Computed values

Zn2SnO4 (P4122) with H at 1.56% of the O positions and a dopant density of 7.7×10^20 cm^-3 (neutral dopants in a periodic supercell, site with 3 Zn and 1 Sn neighbours, lattice fixed at the undoped host's r2SCAN values, site symmetry 1, without spin-orbit coupling) was studied in LAK on r²SCAN geometries (remark: not checked against measurements), where its Fermi level above the conduction band edge (undoped host with as many electrons in rigid bands) equals 0.945 eV and its density of states at the Fermi level (undoped host with as many electrons in rigid bands) equals 1.5e+21 per eV per cm³.